DFT results

Formula & Symmetry & System & Functional & S (p-type, 10²¹ cm⁻³, 600 K, constant τ) [μV K⁻¹] & Hole conductivity effective mass at p = 10²¹ cm⁻³ and 600 K [m₀] & Nv*K* at 600 K for a hole density of 10²¹ cm⁻³ & p-type PF_max (600 K, τ = 10 fs) [μW/(cm K²)] & Maximum p-type power factor along the best axis at 600 K (τ = 10 fs) [μW/(cm K²)] & p-type power factor anisotropy at 600 K (best-axis peak over worst-axis value at the same doping) \\
\hline
Li3Hf3Ta2Co5Ge5 & C2 & temperature: 600, bands: hse06, doping: 21 & Boltzmann transport at a constant relaxation time (r2SCAN's bands fitted to HSE06's, with spin-orbit coupling) & 192 & 2.72 & 2.1 & 38.2 & 61.4 & 2.5 \\
RaSr2PbTe4 & Pmmm & temperature: 600, bands: hse06, doping: 21 & Boltzmann transport at a constant relaxation time (r2SCAN's bands fitted to HSE06's, with spin-orbit coupling) & 140 & 1.10 & 4.0 & 52.9 & 61.1 & 1.3 \\